{"compound": "STa2", "space_group": "No. 129", "method": "r²SCAN+rVV10", "total magnetic moment per atom [μB/atom]": 0.0}
{"compound": "BaGeLi2O4", "space_group": "No. 121", "method": "HSE", "total magnetic moment per atom [μB/atom]": 0.0}
{"compound": "B2C2Y", "space_group": "No. 127", "method": "r²SCAN", "total magnetic moment per atom [μB/atom]": 0.0}
{"compound": "H3K2Pd", "space_group": "No. 71", "method": "r²SCAN+rVV10", "total magnetic moment per atom [μB/atom]": 0.0}
{"compound": "Pt2SeS3", "space_group": "R-3m", "method": "r²SCAN+rVV10", "total magnetic moment per atom [μB/atom]": 0.0}
{"compound": "C15 LaMg2", "method": "r²SCAN", "total magnetic moment per atom [μB/atom]": 0.0}
{"compound": "GaLiMg2", "space_group": "No. 139", "method": "r²SCAN", "total magnetic moment per atom [μB/atom]": 0.0}
{"compound": "CaN4", "space_group": "P4/mbm", "method": "r²SCAN", "total magnetic moment per atom [μB/atom]": 0.0}
{"compound": "CaPb3", "space_group": "Imm2", "method": "r²SCAN", "total magnetic moment per atom [μB/atom]": 0.0}
{"compound": "β-bismuth arsenate", "method": "r²SCAN", "total magnetic moment per atom [μB/atom]": 0.0}
{"compound": "AgCaFTe", "space_group": "No. 129", "method": "r²SCAN+rVV10", "total magnetic moment per atom [μB/atom]": 0.0}
{"compound": "magnesium hexafluorozirconate (MgZrF6)", "space_group": "No. 148", "method": "r²SCAN", "total magnetic moment per atom [μB/atom]": 0.0}
{"compound": "ScTeCl", "space_group": "Pmmn", "method": "r²SCAN", "total magnetic moment per atom [μB/atom]": 0.0}
{"compound": "AcH3Ru", "space_group": "No. 221", "method": "GGA-PBEsol", "total magnetic moment per atom [μB/atom]": 0.0}
{"compound": "Ca3NSn", "space_group": "No. 62", "method": "r²SCAN+rVV10", "total magnetic moment per atom [μB/atom]": 0.0}
{"compound": "Ca2Au2Pb", "space_group": "P4/mbm", "method": "r²SCAN", "total magnetic moment per atom [μB/atom]": 0.0}